Simulation summary

tetragonal HfTi₂Ga₂(100) (P4/mbm) (7.2-Å-thick slab) was studied in HSE06 (remark: doubtful: it includes the strain energy of another functional's geometry), where its surface energy equals 2.18 J/m2.
orthorhombic TiNi₂Cu(100) (Pmmn) (6.3-Å-thick slab) was studied in PET-OMat-S (machine-learned potential), where its surface energy equals 1.95 J/m2.
Within LDA, monoclinic Ag₂MnCr₂S₆(010) (C2/m) (15.4-Å-thick slab) (remark: doubtful: it includes the strain energy of another functional's geometry) is found to have a surface energy of 0.86 J/m2.
Within PET-OMat-S (machine-learned potential), orthorhombic Zr₃FeN(110) (Cmcm) (12.5-Å-thick slab) is found to have a surface energy of 1.71 J/m2.
monoclinic Co₂Ge₃(010) (C2/c) (9.9-Å-thick slab) was studied in HSE06 (remark: doubtful: it includes the strain energy of another functional's geometry), where its surface energy equals 1.25 J/m2.
Within HSE06, orthorhombic KInSe(001) (Cmcm) (13.0-Å-thick slab) (remark: doubtful: it includes the strain energy of another functional's geometry) is found to have a surface energy of 0.44 J/m2.
Within HSE06, monoclinic Ba₄TeI₄(010) (C2/m) (4.9-Å-thick slab) (remark: doubtful: it includes the strain energy of another functional's geometry) is found to have a surface energy of 0.28 J/m2.
tetragonal Mg₄Ag₅Sn(110) (P4/mmm) (7.2-Å-thick slab) was studied in r2SCAN, where its surface energy equals 0.74 J/m2.
Within HSE12s, trigonal Nb₃WCN₃(11-20) (P3m1) (7.3-Å-thick slab) (remark: doubtful: it includes the strain energy of another functional's geometry) is found to have a surface energy of 3.54 J/m2.
hexagonal SrTiSn₃(11-20) (P6₃/mmc) (10.4-Å-thick slab) was studied in r2SCAN, where its surface energy equals 0.97 J/m2.
Within r2SCAN, hexagonal CaO(0001) (P6₃/mmc) (9.5-Å-thick slab) is found to have a surface energy of 0.70 J/m2. In experiments on CaO (Fm-3m), the mean surface energy is 1.31 J/m² (heat of solution).
Within MACE-MPA-0 (machine-learned potential), monoclinic Mg₂ZnN₂(100) (C2/m) (13.9-Å-thick slab) is found to have a surface energy of 1.47 J/m2.
tetragonal LiFeCl₄(100) (I-4) (11.1-Å-thick slab) was studied in r2SCAN, where its surface energy equals 0.11 J/m2.
tetragonal Ta₆CrRu(100) (I4/mmm) (8.9-Å-thick slab) was studied in r2SCAN, where its surface energy equals 2.86 J/m2.
tetragonal CsRbOsO₄(100) (I-4) (6.6-Å-thick slab) was studied in r2SCAN, where its surface energy equals 0.17 J/m2.
Within PET-OMat-S (machine-learned potential), rhombohedral HfZr₂N(11-20) (R-3m) (4.8-Å-thick slab) is found to have a surface energy of 1.77 J/m2.